DFT results

- Li2HfF6 in P-31m, (10-10) surface, 4.3 Å film: PBE ionization potential (IP) 8.5 eV
- Ge2SSe, atomically thin sheet: LDA ionization potential (IP) 4.5 eV
- low cristobalite (silicon(IV) oxide), (001) slab, slab thickness = 5.3 Å: HSE06@PBE ionization potential (IP) 9.2 eV [experiment: SiO2 (amorphous): ionisation energy 9.4 eV]
- HfSSe in No. 156, atomically thin sheet, 2-layer stack: r²SCAN+rVV10 (remark: doubtful) ionization potential (IP) 6.2 eV
- CdSrBr4, atomically thin sheet: HSE06 ionization potential (IP) 8.2 eV
- (11-20)-oriented Ge3Si surface in No. 156, 12.0-Å-thick slab passivated with hydrogen: PBE ionization potential (IP) 4.4 eV
- (100)-oriented lanthanum aluminium oxide surface in No. 140, slab thickness = 5.4 Å: PW91 ionization potential (IP) 5.6 eV
- (11-20)-oriented Si2GeSn surface in No. 156, 6.2-Å-thick slab passivated with hydrogen: LDA ionization potential (IP) 5.2 eV
- (010)-oriented GeSiO4 surface in No. 65, slab thickness = 6.2 Å: PBE ionization potential (IP) 8.0 eV
- (100)-oriented thorium oxide selenide surface in No. 129, slab thickness = 4.0 Å: r²SCAN+rVV10 ionization potential (IP) 6.3 eV
- (110)-oriented chalcopyrite magnesium silicon arsenide surface, slab thickness = 10.5 Å: HSEsol ionization potential (IP) 5.7 eV
- (11-20)-oriented Cd3SeTe2 surface in No. 156, slab thickness = 9.2 Å: PBE0@PBE ionization potential (IP) 6.3 eV
- (0001)-oriented β-trisilicon tetranitride surface in No. 176, slab thickness = 7.3 Å: PBE+D3 ionization potential (IP) 5.6 eV
- InBi2SbTe3Se3, neutral Se antisite on the Te site (SeTe) (next to 1 Bi and 2 In) in a sheet, 20 atoms per supercell: PBE (remark: doubtful) ionization potential (IP) 5.4 eV
- Sc3InAlN5 in Imm2, (010) surface, 4.5 Å film: vdW-DF ionization potential (IP) 3.9 eV
- (11-20)-oriented SnSi3 surface in No. 160, 8.1-Å-thick slab passivated with hydrogen: RPBE ionization potential (IP) 4.6 eV
- (010)-oriented AlIn4As5 surface in No. 8, slab thickness = 8.6 Å: HSE06 ionization potential (IP) 5.4 eV
- Hf2SSe3 in No. 6, atomically thin sheet, 2-layer stack: rev-vdW-DF2 ionization potential (IP) 5.8 eV
- Li2ScBiS4 in C2/m, (010) surface, 3.8 Å film: SCAN ionization potential (IP) 6.0 eV
- In2TeSe, atomically thin sheet: PBE+D3(BJ) (remark: doubtful) ionization potential (IP) 5.3 eV
- (001)-oriented NaCl-type strontium monoxide surface, slab thickness = 7.7 Å: PBEsol ionization potential (IP) 3.6 eV
- Li4WO4 in I4/m, (101) surface, 8.7 Å film: PBEsol ionization potential (IP) 2.2 eV
- (010)-oriented AlGaP2 surface in No. 26, slab thickness = 20.2 Å: PBE ionization potential (IP) 5.4 eV
- MoWTe4, atomically thin sheet: r²SCAN ionization potential (IP) 4.9 eV